Calculated properties

ordered In$_{0.5}$Ga$_{0.5}$Se (space group P1) by hybrid DFT (HSE06) (remark: doubtful: it includes the strain energy of another functional's geometry) => energy of mixing from InSe and GaSe in the C2/m structure 22.48 meV/atom